First-principles data

the elementary step CH3CH2CH3* + * → CH3CH2CH2* + H* on Mo(111) was studied in r2SCAN+rVV10//rev-vdW-DF2 (remark: the same calculation in rev-vdW-DF2 missed its lab check), where its activation barrier relative to the adsorbed reactant equals 0.59 eV and its apparent activation energy relative to the gas-phase reactant equals 0.07 eV.
the reaction CH2NH2* → CH2NH* + H* on Ru/Si-terminated CsCl-type RuSi(110) was studied in RPBE//rev-vdW-DF2, where its activation barrier relative to the adsorbed reactant equals 1.33 eV.
the reaction CH2C(C)CH2* → CH2CCH2* + C* on Mo/N-terminated β-Mo2N(001) was studied in RPBE//rev-vdW-DF2, where its activation barrier relative to the adsorbed reactant equals 2.00 eV.
the reaction AlF3* → AlF2* + F* on Ru(0001) was studied in RPBE//rev-vdW-DF2, where its activation barrier relative to the adsorbed reactant equals 1.01 eV and its apparent activation energy relative to the gas-phase reactant equals 0.19 eV.
the reaction SiF3CH3* → CH3* + SiF3* on W(110) was studied in rev-vdW-DF2 (remark: this method missed its lab check; DFT didn't follow the whole path), where its activation barrier relative to the adsorbed reactant equals 0.53 eV and its apparent activation energy relative to the gas-phase reactant equals 0.22 eV.
the reaction AlCpCl* → Al(Cp)* + Cl* on Al/Ni-terminated NiAl(110) was studied in rev-vdW-DF2 (remark: this method missed its lab check), where its activation barrier relative to the adsorbed reactant equals 0.13 eV.
Within optB88-vdW//rev-vdW-DF2, the decomposition of adsorbed Al(N(CH3)2)2Br to adsorbed Al(N(CH3)2)2 and adsorbed Br on Al3Sc(111) terminated by both Al and Sc (remark: the same calculation in rev-vdW-DF2 missed its lab check) is found to have an activation barrier relative to the adsorbed reactant of 0.30 eV and an apparent activation energy relative to the gas-phase reactant of -1.95 eV.
Within RPBE//rev-vdW-DF2, CCN(a) → CN(a) + C(a), RuAl(100), Al termination is found to have an activation barrier relative to the adsorbed reactant of 1.86 eV.
Within RPBE//rev-vdW-DF2, the decomposition of adsorbed cyclo[CH(SiH2)CHCHCHCH] to surface-bound cyclopentadienyl and SiH2 on the silicon-terminated (021) face of C49-TiSi2 (lattice constants a < c < b) is found to have an activation barrier relative to the adsorbed reactant of 0.26 eV.
Within RPBE//rev-vdW-DF2, the bond-breaking step that turns adsorbed CH2CNCH2 into adsorbed CH2NCCH plus hydrogen adatom on Ni/Si-terminated NiSi(111) (remark: the surface itself rearranges) is found to have an activation barrier relative to the adsorbed reactant of 1.05 eV.
SiClF2* → SiF2* + Cl* on the Si-terminated TaSi2(10-12) surface was studied in RPBE//rev-vdW-DF2, where its activation barrier relative to the adsorbed reactant equals 0.45 eV.
the decomposition of adsorbed SiN to N and Si adatoms over nickel-terminated delta-Ni2Si(100) (lattice constants ordered b < a < c) was studied in optB88-vdW//rev-vdW-DF2 (remark: the same calculation in rev-vdW-DF2 missed its lab check), where its activation barrier relative to the adsorbed reactant equals 1.03 eV.